Computed values

[r²SCAN] PaC (space group Fm-3m): mean atomic volume = 16 Å³ per atom